Simulation summary

hexagonal zinc(II) oxide (ZnO) (P6$_{3}$mc), tin on the zinc sublattice at a threading edge dislocation with b = 1/3⟨11-20⟩, Burgers vector 1/3⟨11-20⟩, line along [0001], glide plane (1-100), core structure: 8 ring, one defect per 10.4 Å of line by DFT-r2SCAN → nearest-neighbour distance of Sn in the bulk, charge state +2 1.97 Å, Löwdin atomic charge on Sn in the bulk (q = +2) 1.56 e
tin interstitial in amorphous Ta$_{3}$N$_{5}$, for q = +2, averaged over cells with only the lowest-energy site of each counted by DFT-r2SCAN (remark: this method missed its lab check; a learned potential made the glass) → first-neighbour distance of the Sn atom 2.21 Å